compound; space group; system; theory; remark; result
HfZr2Pd4As4; Pm; -; r2SCAN with spin–orbit coupling; The undoped crystal's own electrons and holes change the coefficient by 10 μV/K or more up to 10²⁰ per cm³ at 300 K, up to 10²¹ at 600 K and up to 10²¹ at 900 K, and the second set's often at heavier doping and lower temperature too. Those values, of which some even have their sign reversed, hang on the overlap, and on giving electrons and holes the same relaxation time. r2SCAN can close a real gap. HSE06 gives these bands no gap; "σ/τ at zero doping and T = 300 K 18 ×10¹⁸ per Ω m s; σ/τ at zero doping and T = 600 K 21 ×10¹⁸ per Ω m s; σ/τ at zero doping and T = 900 K 23 ×10¹⁸ per Ω m s"
LaGaSe2; Cm; temperature: 600 K; r2SCAN+rVV10; -; "lattice thermal conductivity κL of an individual 100 nm crystallite along the a axis 0.93 W m-1 K-1; phonon thermal conductivity in the b direction inside one 100 nm grain 1.1 W m-1 K-1; lattice thermal conductivity along the c axis within a single 100 nm grain 1.0 W m-1 K-1"
CaY2Ge4O12; Cmme; -; r²SCAN; -; "strongest infrared line wavenumber 777 cm^-1; IIR of the strongest band 2357 km/mol; total infrared absorption intensity 13164 km/mol; maximum polar-mode LO frequency ωLO 890 cm^-1"
BaSrZnAs2; Cmc21; -; r2SCAN+rVV10 and r2SCAN; -; "stiffness coefficient c44 22.7 GPa; stiffness coefficient c55 34.7 GPa; stiffness coefficient c66 39.1 GPa"
Ba3SeS2; Immm; -; r2SCAN+rVV10; without LO-TO splitting; ω_max(Γ) 199 cm^-1
h-magnesium oxide; P63/mmc; hole carriers; HSE06 with spin–orbit coupling; -; "maximum PF/τ at 300 K 5.0 ×10¹⁰ W/(m K² s); maximum PF/τ at 600 K 19 ×10¹⁰ W/(m K² s); maximum PF/τ at 900 K 49 ×10¹⁰ W/(m K² s)"
calcite lutetium borate; R-3c; -; r²SCAN; -; "F_vib(50 K) 93 meV per atom; F_vib(100 K) 92 meV per atom; F_vib(200 K) 83 meV per atom; F_vib(298 K) 68 meV per atom; F_vib(600 K) -9 meV per atom; F_vib(1000 K) -162 meV per atom"
alpha-titanium nitride bromide; Pmmn; -; r2SCAN and r2SCAN+rVV10; -; maximum polar-mode LO frequency ωLO 735 cm^-1
half-Heusler yttrium palladium bismuthide; -; -; r²SCAN; -; "F_vib(50 K) 21 meV per atom; F_vib(100 K) 15 meV per atom; F_vib(200 K) -11 meV per atom; F_vib(298 K) -48 meV per atom; F_vib(600 K) -207 meV per atom; F_vib(1000 K) -478 meV per atom"
TeO3; Pnma; -; r²SCAN; without LO-TO splitting; ω_max(Γ) 860 cm^-1
Pb4Zr3TiO12; Cm; electrons; r2SCAN with spin–orbit coupling; -; (S²σ/τ)_max at T = 300 K subject to abs(S) ≥ 100 μV/K 5.4 ×10¹⁰ W/(m K² s)
potassium tetrafluorozincate (K2ZnF4); I4/mmm; electron transport; HSE06 with spin–orbit coupling; -; "S (600 K, doping 1e+18 cm⁻³) -499 uV/K; S (600 K, doping 1e+19 cm⁻³) -303 uV/K; S (600 K, doping 1e+20 cm⁻³) -128 uV/K"